DFT results

At the r²SCAN + spin-orbit coupling level, p-type conduction in Bi2Te2Se (P21/m) (remark: The undoped crystal's own electrons and holes change the coefficient by 10 μV/K or more up to 10¹⁹ per cm³ at 300 K, up to 10²⁰ at 600 K and up to 10²¹ at 900 K, and the second set's often at heavier doping and lower temperature too. Those values, of which some even have their sign reversed, hang on the gap, and on giving electrons and holes the same relaxation time. r2SCAN usually makes a gap too narrow. HSE06 gives these bands a gap of 0.17 eV) shows a S (300 K, doping 1e+18 cm⁻³) of -91 μV/K, a S (300 K, doping 1e+19 cm⁻³) of 163 μV/K, a S (300 K, doping 1e+20 cm⁻³) of 216 μV/K and a S (300 K, doping 1e+21 cm⁻³) of 50 μV/K.
At the r2SCAN meta-GGA level, MnScInS4 (Imma) shows an average vibrational frequency of the manganese atoms of 131 cm⁻¹, an average vibrational frequency of the scandium atoms of 201 cm⁻¹, an average vibrational frequency of the indium atoms of 124 cm⁻¹ and an average vibrational frequency of the sulfur atoms of 234 cm⁻¹.
According to HSE06 + spin-orbit coupling, free carriers (electrons) in Ca4P2Se (Fd-3m) has a S (600 K, doping 1e+18 cm⁻³) of -480 μV/K, a S (600 K, doping 1e+19 cm⁻³) of -286 μV/K and a S (600 K, doping 1e+20 cm⁻³) of -117 μV/K.
According to r²SCAN + spin-orbit coupling, CsPdCl3 (Ibam) (remark: The undoped crystal's own electrons and holes change the coefficient by 10 μV/K or more up to 10¹⁸ per cm³ at 900 K, and the second set's often at heavier doping and lower temperature too. Those values hang on the gap, and on giving electrons and holes the same relaxation time. r2SCAN usually makes a gap too narrow. HSE06 gives these bands a gap of 3.05 eV; The holes are so heavy that they may hop rather than move in bands, which the calculation assumes) has a n_i(900 K) of 5.8e+16 cm⁻³.
According to r²SCAN + spin-orbit coupling, BaCuScS3 (Cmcm) (remark: The undoped crystal's own electrons and holes change the coefficient by 10 μV/K or more up to 10¹⁸ per cm³ at 900 K, and the second set's often at heavier doping and lower temperature too. Those values hang on the gap, and on giving electrons and holes the same relaxation time. r2SCAN usually makes a gap too narrow. HSE06 gives these bands a gap of 1.76 eV) has a Seebeck coefficient along a at zero doping and T = 600 K of -157 μV/K, a Seebeck coefficient along a at zero doping and T = 900 K of -198 μV/K, an intrinsic Seebeck coefficient along the b axis at 600 K of -488 μV/K, an intrinsic Seebeck coefficient along the b axis at 900 K of -366 μV/K, an intrinsic S_cc(600 K) of 88 μV/K and an intrinsic S_cc(900 K) of 74 μV/K.
According to r²SCAN+rVV10, Na3Sr3GaP4 (P63mc) (T/K = 300) has an a-axis lattice thermal conductivity of a single 100 nm grain of 1.1 W/m-K, a grain-interior phonon thermal conductivity parallel to b at 100 nm grain size of 1.1 W/m-K and a lattice thermal conductivity along the c axis within a single 100 nm grain of 1.2 W/m-K.
According to HSE06 + spin-orbit coupling, electrons in RbLi2(BH4)3 (P6222) has a S (600 K, doping 1e+18 cm⁻³) of -495 μV/K, a S (600 K, doping 1e+19 cm⁻³) of -299 μV/K, a S (600 K, doping 1e+20 cm⁻³) of -121 μV/K and a S (600 K, doping 1e+21 cm⁻³) of -21 μV/K.
According to r²SCAN+rVV10 and r²SCAN, TlNbOBr4 (C2) has a Froehlich coupling parameter of the electron polaron of 3.57, an electron polaron binding energy of 80 meV, a dimensionless Fröhlich hole–phonon coupling constant of 2.62, a polaron binding energy for holes of 57 meV, a polaronic hole mass of 1.3 m_0 and a ⟨ħω_LO⟩ of 20 meV.
At the r2SCAN meta-GGA level, BaSF (C2/m) shows a one-dimensional r.m.s. amplitude of vibration of barium atoms at 298 K of 0.101 Å, a one-dimensional r.m.s. amplitude of vibration of sulfur atoms at 298 K of 0.120 Å and a one-dimensional r.m.s. amplitude of vibration of fluorine atoms at 298 K of 0.117 Å.
At the r²SCAN+rVV10 level, vacancy-ordered double perovskite rubidium hexabromopalladate shows an average vibrational frequency of the rubidium atoms of 64 cm⁻¹, an average vibrational frequency of the palladium atoms of 196 cm⁻¹ and an average vibrational frequency of the bromine atoms of 104 cm⁻¹.
According to r²SCAN + spin-orbit coupling, ScSb3S6 (P21/m) (remark: The undoped crystal's own electrons and holes change the coefficient by 10 μV/K or more up to 10¹⁸ per cm³ at 900 K, and the second set's often at heavier doping and lower temperature too. Those values hang on the gap, and on giving electrons and holes the same relaxation time. r2SCAN usually makes a gap too narrow. HSE06 gives these bands a gap of 1.38 eV) has a S (undoped, highest-σ direction, 600 K) of -489 μV/K, a S (undoped, highest-σ direction, 900 K) of 90 μV/K, an intrinsic thermopower along the second most conductive direction at 600 K of 64 μV/K, an intrinsic thermopower along the second most conductive direction at 900 K of -394 μV/K, an intrinsic Seebeck coefficient along the least conductive principal axis at 600 K of 307 μV/K and an intrinsic Seebeck coefficient along the least conductive principal axis at 900 K of 264 μV/K.
At the r2SCAN meta-GGA level, kesterite CZTS shows a Fröhlich α for holes of 0.36 and a Frohlich parameter (electron) of 0.16.